{"formula": "Hf₂Ni₃CuAl₂", "sg": "P3m1, #156", "case": "iron at the nickel position (next to 3 Al, 1 Cu, 4 Hf and 3 Ni), 16.7% Fe doping", "xc": "DFT (r2SCAN)", "N(E) within ~0.4 eV of EF [states/eV per atom]": 0.526}
{"formula": "Ag₇Zn₂Ga₂", "sg": "Imm2, #44", "xc": "DFT (PBEsol)", "lowest zone-centre optic mode frequency (negative when imaginary) [cm-1]": 20.04}
{"formula": "FeTi₂O₅", "sg": "P1̄, #2", "xc": "BEEF-vdW", "maximum local spin moment [μ_B]": 3.548}
{"formula": "MoInO₄", "sg": "Cmmm, #65", "xc": "hybrid DFT (HSE06)", "magnetization M [μ_B/atom]": 0.17}
{"formula": "Sr₂YCu₃O₆", "sg": "P4/mmm, #123", "case": "(101) facet, film thickness 7.1 Å", "xc": "r²SCAN+D3(BJ)-ATM", "vacuum work function [eV]": 3.37}
{"formula": "HfSn₃S₄Se₄", "sg": "Cm, #8", "xc": "HSE06+D3", "theoretical lowest direct bandgap [eV]": 1.351}
{"formula": "Cd2Zn4STe2Se3", "sg": "Cm", "xc": "DFT (PBEsol)", "electron effective mass [m0]": 0.08}
{"formula": "Ca3MnNiO6", "sg": "R-3c", "case": "neutral Ni-on-Mn antisite, 44-atom cell", "xc": "DFT (r2SCAN)", "remark": "not the ground state", "total magnetic moment per cell [μ_B]": 17, "maximum local spin moment [μ_B]": 2.584}
{"formula": "AlB2", "sg": "P6/mmm", "case": "Co substituting for Al, 1 in 18", "xc": "DFT (PBEsol)", "remark": "doubtful", "N(E) within ~0.4 eV of EF [states/eV per atom]": 0.139, "total magnetic moment per cell [μ_B]": 1.831}
{"formula": "Ti2CoCu", "sg": "P4mm", "xc": "EAM (force field)", "bulk modulus B [GPa]": 119}
{"formula": "RuIr₂Co₉", "sg": "P6̄m2, #187", "case": "iron at the cobalt position (site 5 of 5), 11.1% Fe doping", "xc": "hybrid DFT (HSE06)", "remark": "doubtful: the cells may be in different spin or electronic states, so their differences needn't come from the stated change", "N(E) within ~0.4 eV of EF [states/eV per atom]": 0.487, "spin polarisation in the vicinity of the Fermi level [%]": -22.07, "total magnetic moment per cell [μ_B]": 18.37}
{"formula": "MnFeSi₄", "sg": "P4/mmm, #123", "case": "germanium at the silicon position (next to 4 Mn and 1 Si), 1 out of 36", "xc": "DFT (PBEsol)", "N(E) within ~0.4 eV of EF [states/eV per atom]": 0.538, "spin polarisation in the vicinity of the Fermi level [%]": -6.73, "total magnetic moment per cell [μ_B]": 3.037, "maximum local spin moment [μ_B]": 0.315}
{"formula": "Ti₂Ir₂In", "sg": "P4/mbm, #127", "case": "neutral vacancy on the titanium sublattice, 30-atom simulation cell, with respect to the elemental phases", "xc": "TM", "remark": "doubtful: it includes the strain energy of another functional's geometry", "defect formation energy [eV]": 4.12}
{"formula": "Fe₈Al₇Pt", "sg": "Fd3̄m, #227", "case": "pair in the far arrangement", "xc": "DFT (LDA)", "N(E) within ~0.4 eV of EF [states/eV per atom]": 1.277, "spin polarisation in the vicinity of the Fermi level [%]": -33.68, "total magnetic moment per cell [μ_B]": 7.931, "maximum local spin moment [μ_B]": 0.999}
{"formula": "ZnWO4", "sg": "P2/c", "case": "H substituting for O (3-fold site), 1 in 16", "xc": "hybrid DFT (HSE06)", "a [angstrom]": 4.695, "b-axis lattice constant [angstrom]": 5.764, "c lattice constant [angstrom]": 4.932, "average of the 3 shortest interatomic distances from the doping site [angstrom]": 2.072, "ΔV_atom/V_atom [%]": 0.604}
{"formula": "Ca2Rh4Sn3Sb", "sg": "C222", "case": "Ga substituting for Sn (4-fold site), 1 in 9", "xc": "DFT (r2SCAN)", "N(E) within ~0.4 eV of EF [states/eV per atom]": 0.475}
{"formula": "ordered PtI₁.₅BrCl₀.₅", "sg": "P1, #1", "xc": "B1WC", "remark": "doubtful: it includes the strain energy of another functional's geometry", "ΔH_mix relative to PtI₂Br (C2/c) and PtBrCl₂ (C2/c) [meV per atom]": 0.134}
{"formula": "Mg₅IrPt₄", "sg": "P4/mmm, #123", "case": "neutral vacancy on the iridium sublattice, 40-atom simulation cell, with respect to the elemental phases", "xc": "DFT (r2SCAN)", "defect formation energy [eV]": 0.55}
{"formula": "ZnInNO", "sg": "Pca2₁, #29", "case": "(100) facet, film thickness 5.9 Å", "xc": "DFT (PBEsol)", "electron affinity χ [eV]": 4.55}
{"formula": "ordered Sn₀.₅Ge₀.₂₅Si₀.₂₅", "sg": "P2₁/m, #11", "xc": "DFT (r2SCAN)", "a [angstrom]": 7.421, "b-axis lattice constant [angstrom]": 4.293, "c lattice constant [angstrom]": 7.423, "ρ [g/cm³]": 5.034, "mean nearest-neighbour (NN) spacing [angstrom]": 2.504, "angle between the a and c axes of the conventional cell [°]": 109.4}
{"formula": "HfSnO₄", "sg": "Cmmm, #65", "case": "aluminum at the tin position, 1 out of 8", "xc": "AK13", "theoretical widest band gap in the vicinity of the Fermi level [eV]": 3.451, "theoretical highest occupied to lowest unoccupied eigenvalue gap [eV]": 0.000}
{"formula": "Pd₂Ag₅", "sg": "C2/c, #15", "case": "(001) facet, film thickness 3.7 Å", "xc": "DFT (r2SCAN)", "N(E) within ~0.2 eV of EF [states/eV per atom]": 0.415}
{"formula": "AlBN₂", "sg": "P4̄m2, #115", "case": "neutral vacancy on the nitrogen sublattice (next to 2 Al and 2 B), 32-site supercell", "xc": "mBJ", "remark": "doubtful", "total magnetic moment per cell [μ_B]": 0.500, "maximum local spin moment [μ_B]": 0.122}
{"formula": "Pt3Ge2Si2", "sg": "C2/m", "xc": "r²SCAN+SOC", "N(E) within ~0.2 eV of EF [states/eV per atom]": 0.269}